Computed values

Calculations on TiCuAl (120) [Amm2] with DFT (r2SCAN) yield a γ_surf of 1.98 J/m^2.
Calculations on NbCu [Pmmn] with r2SCAN+rVV10 yield a volumetric mass density of 8.67 g cm⁻³, a decomposition energy ΔEd (compound minus competing phases) of 139 meV atom⁻¹, a cohesive energy Ec of 5.33 eV per atom and a DOS at the Fermi level of 0.55 per eV per atom.
Calculations on Cs6Cr2O7 [P21/c] (carriers: electrons) with hybrid DFT (HSE06) (remark: without spin-orbit coupling) yield a smallest HSE06 direct gap between the first and second conduction bands near the band edge (up to 5 eV) of 0.19 eV.
Calculations on ErNiCu [Imma] with DFT (r2SCAN) yield a V/N of 15.4 Å^3/atom.